Simulation summary

Within hybrid DFT (HSE06), UAgSn in P63/mmc is found to have a calculated VBM–CBM gap of 0.0 eV. iron platinum fluoride (FePtF6) in P-31c was studied in hybrid DFT (HSE06) (remark: doubtful: the run may have ended in a false, metastable or unconverged electronic or spin state), where its calculated VBM–CBM gap equals 0.0 eV. MgCu2SiSSe3 in Cm (+0.8% equibiaxial strain in (001)) was studied in hybrid DFT (HSE06), where its calculated VBM–CBM gap equals 2.2 eV. Within r2SCAN-L, V6CrGe in Pm-3 is found to have a calculated VBM–CBM gap of 0.0 eV. the Mg-Mn-Co-Pt compound MgMnCoPt in F-43m was studied in HSE12, where its calculated VBM–CBM gap equals 0.0 eV. Within DFT (r2SCAN), Sn3Mg2Se2Te3 in Immm is found to have a calculated VBM–CBM gap of 0.5 eV. the Co-Pt-Ni-Ga compound CoPtNiGa in P4/nmm was studied in hybrid DFT (HSE06) (remark: doubtful: it relaxed to a cell whose proportions differ from the given one's by over 8%), where its calculated VBM–CBM gap equals 0.0 eV. the La-Pd-Zn-Cd compound La2Pd2ZnCd in P-3m1 was studied in hybrid DFT (HSE06), where its calculated VBM–CBM gap equals 0.0 eV. yttrium rhodium aluminum germanide (YRh2AlGe) in P4/nmm was studied in DFT (PBEsol), where its calculated VBM–CBM gap equals 0.0 eV. silver zirconium fluoride (Ag7Zr6F31) in R-3 (+1% uniaxial deformation along [11-20]) was studied in DFT (PBEsol), where its calculated VBM–CBM gap equals 2.6 eV. Within HSE06+D3, W2TiS5Te in Cm (-0.5% equibiaxial strain in (001)) is found to have a calculated VBM–CBM gap of 0.8 eV. Within HISS, the Ti-Co-Ni-Al compound Ti2Co5NiAl4 in I4/mmm (+0.5% uniaxial deformation along [001]) is found to have a calculated VBM–CBM gap of 0.0 eV. Within DFT-LDA, the Ti-Pt-Bi compound Ti3Pt4Bi4 in I-42m (+1% equibiaxial strain in (100)) is found to have a calculated VBM–CBM gap of 0.2 eV. Within rSCAN, a sheet of SnMoTe4 is found to have a calculated VBM–CBM gap of 0.0 eV. Within DFT (r2SCAN), zinc mercury telluride (Zn2HgTe3) in P1 (+2.4% uniaxial deformation along [001], cell otherwise fixed) is found to have a calculated VBM–CBM gap of 0.4 eV. Within hybrid DFT (HSE06), magnesium gold arsenide (MgAu4As2) in P42/mnm (cell parameters taken from MgAu4P2) is found to have a calculated VBM–CBM gap of 0.0 eV. Zr4CN in I-4m2 was studied in DFT (r2SCAN), where its calculated VBM–CBM gap equals 0.0 eV. Pb4ZnSe2Te3 in I4mm was studied in LC-ωPBE+SOC, where its calculated VBM–CBM gap equals 2.9 eV. Within optB88-vdW, cesium indium bismuth iodide (Cs2InBiI6) in R3 (+2.25% [1-100]/[0001] shear strain) (remark: doubtful: the cells may differ in a second way, such as a distortion that only some of them made, so their differences needn't come from the stated change) is found to have a calculated VBM–CBM gap of 0.5 eV. Within hybrid DFT (HSE06), hafnium molybdenum zirconium silicide (HfMoZr2Si4) in Pmmm is found to have a calculated VBM–CBM gap of 0.0 eV. Ge4SnSTe4 in R-3m (at 2 GPa) was studied in DFT-LDA, where its calculated VBM–CBM gap equals 0.0 eV. Within hybrid DFT (HSE06), the Cr-Ru-Mg-Zn compound CrRu2MgZn in Pmmn (+2.25% equibiaxial strain in (100)) is found to have a calculated VBM–CBM gap of 0.0 eV. the Pt-Cu-Al compound Pt2Cu3Al5 in P4/mmm was studied in r2SCAN-L, where its calculated VBM–CBM gap equals 0.0 eV. Within DFT (PBEsol), Ba2MnZn2As2O2 in I4/mmm (alternating spin-up and spin-down (110) planes) is found to have a calculated VBM–CBM gap of 0.0 eV. Within DFT-LDA, calcium aluminum phosphide (CaAl2P2) in R-3m (cell parameters taken from CaAl2As2) (remark: doubtful: the gap is so narrow that the bands may be crossed or inverted) is found to have a calculated VBM–CBM gap of 0.1 eV. Within hybrid DFT (HSE06), La4AlSbSe2 in P2/m is found to have a calculated VBM–CBM gap of 0.0 eV. Sr3HfTiMnO9 in P3m1 (on the lattice of Ba3HfTiMnO9) was studied in PBEsol+DMFT, where its calculated VBM–CBM gap equals 2.3 eV. Within HSE06+D3(BJ), TaW2S4Se2 in P3m1 (+0.75% equibiaxial strain in (0001)) is found to have a calculated VBM–CBM gap of 0.0 eV. Within DFT-LDA, K2HgSiTe4 in P4/nbm (P-42m order with 100% unlike pairs) is found to have a calculated VBM–CBM gap of 0.7 eV. Within HSE12s, Pd7Au2 in P-31m is found to have a calculated VBM–CBM gap of 0.0 eV. Within hybrid DFT (HSE06), indium bismuth sulfide (InBiS2) in C2/m (under 1.5 GPa pressure) is found to have a calculated VBM–CBM gap of 0.0 eV. SrCu2O3 in Pmmn (at 20 GPa) was studied in DFT (PBEsol), where its calculated VBM–CBM gap equals 0.0 eV.